Calculated properties

r2SCAN+rVV10 gives a two-dimensional crystal of GaHgITe in P3m1 (1-layer-thick film) (remark: doubtful) a conduction band minimum below the vacuum level of 3.73 eV.

r2SCAN+rVV10 gives a Mn_Sb center in Sb2SnTe4 in R-3m (1 out of 8) an a-axis lattice constant of 4.295 Å, a lattice parameter c of 41.65 Å, an average bond length at the dopant site (6 nearest neighbors) of 2.951 Å and a volume change per atom of -2.733 %.

SCAN+rVV10 gives the (100) surface of CdHgS2 in P-4m2 (18.6 Å film) (remark: doubtful: it includes the strain energy of another functional's geometry) a surface energy σ of 0.44 J/m².

r2SCAN predicts that PtCuAl in F-43m has an a-axis lattice constant of 5.813 Å, a ρ_calc of 9.657 g/cc, a mean NN distance of 2.517 Å and a shortest interatomic contact of 2.517 Å.

r2SCAN gives GaIn2P2Sb(100) surface in I-4m2 (t_film = 8.4 Å) a surface energy σ of 0.55 J/m².

PBEsol predicts that Mn2Pt3Ti in Cmmm (remark: not the ground state) has a lowest optical phonon frequency at Γ (imaginary shown as negative) of 74.93 cm-1.

PET-MAD-S 1.6 (machine-learned potential) predicts that AlHfPd5 in P4/mmm has a Hill-averaged shear modulus GH of 61.33 GPa, a Young's modulus (Voigt–Reuss–Hill average) of 160.6 GPa, a second-order elastic constant C11 of 203.1 GPa, a second-order elastic constant C12 of 119.0 GPa, a second-order elastic constant C13 of 106.6 GPa and a second-order elastic constant C33 of 194.5 GPa.

MS1 gives a Ni_Pt center (site 1 of 4) in GaPt9V2 in P4/mmm (dopant: Ni, 5.56%) a near-Fermi-level density of states (DOS, window half-width ≈ 0.4 eV) of 0.677 states/eV per atom, an electron spin polarization in an energy window around EF of 34.54 %, a total spin magnetic moment of the cell of 5.733 μB and a largest on-site spin moment of 1.384 μB.

HSE06 gives a thin film exposing the (110) face of AgIn5 (~9 Å thick, outermost In replaced by Zn) (remark: doubtful) a near-Fermi-level density of states (DOS, window half-width ≈ 0.2 eV) of 0.310 states/eV per atom.

AM05 predicts that AlAs2Ga5Sb4 in Pm (remark: doubtful: it includes the strain energy of another functional's geometry) has an E_f of -0.17 eV/atom.

vdW-DF-cx gives FeIrRuSi(110) surface in F-43m (t_film = 8.3 Å) a workfunction of 4.79 eV.

HSE06 predicts that Sn4AsSeS2 in P2/m has a near-Fermi-level density of states (DOS, window half-width ≈ 0.4 eV) of 0.312 states/eV per atom.

optB88-vdW predicts that Mo2Pt5Rh2 in C2/m has a near-Fermi-level density of states (DOS, window half-width ≈ 0.2 eV) of 0.879 states/eV per atom.

r2SCAN gives Ru2Cu3Al5 in C2/m an average distance between Ru and its 12 nearest neighbours of 2.664 Å.

HISS gives In8Sn3(110) surface in C2/m (t_film = 8.7 Å) (remark: doubtful: it includes the strain energy of another functional's geometry) a surface energy σ of 0.34 J/m².

HSE06 predicts that Bi2NaO6Ru(001) surface in P21/c (t_film = 8.0 Å) (remark: not the ground state) has a surface energy σ of 0.61 J/m².

MS-B86bl gives a Pb_In center in indium monotelluride-II (1 out of 16) (remark: doubtful: it includes the strain energy of another functional's geometry) a substitutional energy of 0.00 eV.

PBEsol+DMFT predicts that BaGePRh2(100) surface in I4mm (t_film = 4.0 Å) has a largest paramagnetic-state d-shell local moment at long times of 0.056 μB, a maximum instantaneous local moment of a d shell of 1.157 μB and a quasi-particle mass in units of the bare band mass of 1.059.

r2SCAN gives an In_Mg center in MgTiZn in P4/nmm (1 out of 8) an a-axis lattice constant of 3.197 Å, a lattice parameter c of 10.29 Å, an average bond length at the dopant site (13 nearest neighbors) of 3.097 Å and a volume change per atom of 0.226 %.

rev-vdW-DF2 gives a thin film exposing the (100) face of BCPdY (approximately 9 Å thick, indexed in the unit cell of the ordered structure) a near-Fermi-level density of states (DOS, window half-width ≈ 0.2 eV) of 0.238 states/eV per atom.

r2SCAN gives Br10Rb3S2Ta2Tl in Pmm2 a V/N of 32.3 Å³ per atom.

HSE06 predicts that a two-dimensional crystal of In8S2SeTe5 has a computed electronic band gap of 1.99 eV.

PET-OMat-S (machine-learned potential) predicts that a v_V[0] center (site 1 of 3) in CrV5 in Cmmm (in the chromium-rich limit, using a cell of 24 atoms) has an E_f of 3.13 eV.

r2SCAN predicts that Ga2GeRh2 in P-3m1 has an E_f of -0.51 eV/atom.